ZnMnN2 (No. 1) | DFT-r2SCAN | crystallographic density Dx 5.51 g/cm³ | crystal binding energy relative to isolated atoms 3.79 eV/atom | density of states at the Fermi level 0.141 per eV per atom
TlCuS (No. 62) | r²SCAN+rVV10 | crystallographic density Dx 7.95 g/cm³ | formation energy with respect to competing phases -19 meV per atom | crystal binding energy relative to isolated atoms 3.54 eV/atom
YAuSi (P-6m2) | DFT-r2SCAN | crystallographic density Dx 8.36 g/cm³ | crystal binding energy relative to isolated atoms 4.98 eV/atom | density of states at the Fermi level 0.48 per eV per atom
CrVO3 (C2/c) | DFT-PBE | crystallographic density Dx 4.53 g/cm³ | formation energy with respect to competing phases 118 meV per atom | crystal binding energy relative to isolated atoms 5.78 eV/atom | density of states at the Fermi level 0.11 per eV per atom
ErTi2Ga4 (No. 139) | DFT-PBE | crystallographic density Dx 7.25 g/cm³ | formation energy with respect to competing phases -1 meV per atom | density of states at the Fermi level 0.77 per eV per atom; vs expt.: density 7.32 g/cm³ (YbMo2Al4 type, X-ray density, powder diffraction)
AgBiTe2 (No. 160) | r²SCAN+rVV10 | crystallographic density Dx 7.71 g/cm³ | crystal binding energy relative to isolated atoms 2.85 eV/atom; vs expt.: AgBiTe2 (room-temperature phase, hexagonal): density 8.3 g/cm³ (298 K, not thermodynamically stable, X-ray)
NiAs-type BaO | DFT-r2SCAN | crystallographic density Dx 6.19 g/cm³ | crystal binding energy relative to isolated atoms 5.17 eV/atom; vs expt.: BaO (Fm-3m): cohesive energy 983 kJ/mol, or 5.09 eV per atom (298 K, standard enthalpy of atomisation); BaO (halite, Fm-3m): density 6.09 g/cm³ (calculated from molar volume)
MnV2O5 (Cc) | PBE+U | crystallographic density Dx 4.49 g/cm³
NaSnAs (P63mc) | DFT-r2SCAN | crystallographic density Dx 4.25 g/cm³ | formation energy with respect to competing phases 37 meV per atom | crystal binding energy relative to isolated atoms 2.78 eV/atom
Yb3Ni2Si2 (No. 166) | DFT-r2SCAN | crystallographic density Dx 7.63 g/cm³ | formation energy with respect to competing phases 36 meV per atom | crystal binding energy relative to isolated atoms 4.11 eV/atom | density of states at the Fermi level 1.25 per eV per atom
ordered W0.5Mo0.5C (No. 187) | DFT-r2SCAN | crystallographic density Dx 12.15 g/cm³ | formation energy with respect to competing phases 2 meV per atom | crystal binding energy relative to isolated atoms 7.37 eV/atom | density of states at the Fermi level 0.17 per eV per atom
Ta2VO3 (No. 123) | DFT-PBE | crystallographic density Dx 10.69 g/cm³ | formation energy with respect to competing phases 51 meV per atom | crystal binding energy relative to isolated atoms 7.13 eV/atom | density of states at the Fermi level 0.50 per eV per atom
SrCrTeO6 (No. 113) | r²SCAN+U+rVV10 | crystallographic density Dx 4.60 g/cm³ | formation energy with respect to competing phases 205 meV per atom
Tl4Pb3P4S15 (No. 1) | DFT-r2SCAN | crystallographic density Dx 4.77 g/cm³ | formation energy with respect to competing phases 35 meV per atom | crystal binding energy relative to isolated atoms 3.37 eV/atom
Li4SnS4 (No. 88) | DFT-r2SCAN | crystallographic density Dx 2.63 g/cm³ | formation energy with respect to competing phases 73 meV per atom | crystal binding energy relative to isolated atoms 3.51 eV/atom; vs expt.: Li4SnS4 (orthorhombic, Pnma): density 2.552 g/cm³ (X-ray density)
LaYCl6 (No. 11) | DFT-r2SCAN | crystallographic density Dx 3.60 g/cm³ | crystal binding energy relative to isolated atoms 4.67 eV/atom